{"formula": "MoO(OH)Br2(ads) → MoO2Br2(ads) + H(ads) on tetragonal MoSi2(110) (Mo/Si termination)", "xc": "r²SCAN+rVV10//rev-vdW-DF2", "remark": "the same calculation in rev-vdW-DF2 missed its lab check", "intrinsic activation energy of the surface step, from the adsorbed reactant [eV]": 1.02}
{"formula": "cyclo[C(CH3)CH2CH2CHCH]* splitting into MeCpH* and H* on (100)-oriented Rh", "case": "MeCpH: 1-methylcyclopentadiene", "xc": "optB88-vdW//rev-vdW-DF2", "remark": "the same calculation in rev-vdW-DF2 missed its lab check", "intrinsic activation energy of the surface step, from the adsorbed reactant [eV]": 0.32}
{"formula": "reaction Hf(MeCp)N* → Hf(MeCp)* + N* on Hf/N-terminated HfN(100)", "xc": "rev-vdW-DF2", "remark": "this method missed its lab check; the saddle has no imaginary mode on a rigid slab", "intrinsic activation energy of the surface step, from the adsorbed reactant [eV]": 2.67}
{"formula": "reaction Ru(PhEt)(chd)* → Ru(cyclo[C(CH2CH2)CHCHCHCHCH])(chd)* + H* on Ru(10-15) precovered with 11.8 H per nm²", "case": "1.69 nm² cell, PhEt: ethylbenzene, chd: 1,3-cyclohexadiene", "xc": "optB88-vdW//rev-vdW-DF2", "remark": "the same calculation in rev-vdW-DF2 missed its lab check on clean surfaces' barriers; an adsorbate's ring lies on the surface, and has nearly left its metal", "intrinsic activation energy of the surface step, from the adsorbed reactant [eV]": 0.96}